Simulation summary

aluminum nitride (AlN) [P6_3mc], Bi substituting for N at the I2 intrinsic stacking fault on (0001), charge state 0 by PBEsol on r²SCAN geometries (remark: not checked against measurements) → segregation energy at the site closest to the fault plane (negative = bound) -0.413 eV
aqueous-phase oxidation of GeH3-SnH3 (a cluster representing GeSn) at the Ge-Sn bond by the HO2⁻ ion, 3 additional explicit water molecules, 1 M etchant, stepwise oxidation, alternative to the lowest pathway found by ωB97M-V/SMD//B3LYP-D4 (remark: this method missed its lab check) → maximum Gibbs energy rise from the reactants or any minimum to a later transition state at 25 °C 108.1 kJ/mol
an N vacancy near the interface of SiO2 on Si3N4, 5.0 Å into the amorphous Si3N4 from interface 2, at a site bonded to 3 Si by HSE06 (remark: one site in one model; one charge is only metastable; the glass itself may hold the carrier; not converged with the cell's size; this method missed its lab check) → vertical trap level ET − EV(a-Si3N4) for charge -2 → -3 5.18 eV, relaxation energy after the vertical transition from charge -2 to -3 0.54 eV, vertical trap level ET − EV(a-Si3N4) for charge -3 → -2 3.78 eV, relaxation energy after the vertical transition from charge -3 to -2 0.87 eV, ΔQ (-2/-3) 3.1 amu^½ Å
amorphous multicomponent oxide with In, Ga and Zn cations in a mole ratio of 1:1:2, O atom (bonded to 1 In, 1 Ga and 1 Zn at 1.84 to 2.25 Å), undefected host, quenched structure no. 4 by LAK on r²SCAN geometries (remark: such values missed their lab check; a learned potential made the glass) → electric quadrupole coupling constant C_Q of the O-17 nucleus 3.38 MHz
α-quartz silicon dioxide [P3_221], Cr hopping between interstitial positions, path: the lowest for long-range travel along one line, charge +2 by HSE06 (remark: not checked against measurements) → migration barrier Em 0.37 eV, migration volume (positive if pressure raises the barrier) 5.3 Å³
single Cu adatom at a B-type step on Cu(111) with 50% Mg in the edge row, at every other site by RPBE (remark: the same calculation in r2SCAN+rVV10 missed its lab check on metal adatoms; the adatom is metastable, as it's lower once it enters or rearranges the surface; the added element's arrangement is assumed) → ΔE_ads at the bottom of the step, from the free atom (negative for exothermic adsorption) -2.812 eV
isolated neutral Br–Tl atom pair, energies in the center-of-mass system, collision at zero impact parameter, lowest state found by scalar-relativistic PBE0 (remark: not checked against measurements) → closest-approach distance at 300 eV 0.957 Å, closest-approach distance at 1000 eV 0.710 Å, closest-approach distance at 3000 eV 0.517 Å
the gas-phase silylation RhCl(PF3)2 + SiH2Cl2 → Rh(SiHCl2)(PF3)2 + HCl by PW6B95-D3(BJ)//ωB97X-D3(BJ) (remark: not checked against measurements) → molar reaction enthalpy ΔrH at T = 298 K 15.5 kJ/mol
amorphous In-Ga-Zn oxide (In:Ga:Zn = 1:2:1), O atom (bonded to 3 In and 1 Zn at 1.98 to 2.27 Å), defect-free, quenched sample 1 by r²SCAN with semicore states (remark: such values missed their lab check; a learned potential made the glass) → electric quadrupole coupling constant C_Q of the O-17 nucleus -1.46 MHz
cyclo[C(CH2CH3)(SiCl2)CHCHCHCH]* → cyclo[C(CH2CH3)(SiCl)CHCHCHCH]* + Cl* on Si-terminated IrSi(011) (b < a < c) by RPBE//rev-vdW-DF2 (remark: not checked against measurements) → ΔE of reaction with adsorbates at infinite separation -0.21 eV
anatase TiO2(101) without adsorbates, etch step HCl(g) → Cl (on 1 Ti) + H (on 1 O) (HCl splitting its H-Cl bond, starting over Ti and O), A = 1.16 nm² per surface cell by r²SCAN+rVV10 → atomic charge of the reacting Ti atom at the transition state from Bader analysis 2.32 e, atomic charge of the reacting O atom at the transition state from Bader analysis -1.13 e, atomic charge of the reacting Cl atom at the transition state from Bader analysis -0.52 e, atomic charge of the reacting H atom at the transition state from Bader analysis 0.48 e
2-atom niobium cluster on the (0001) surface of ruthenium, most favorable adsorption geometry found, cluster unreacted with the surface by PBEsol (remark: the same calculation in r2SCAN+rVV10 missed its lab check; the program warned about an electronic state) → average binding energy per atom of the supported cluster, free-atom reference (positive = bound) 7.57 eV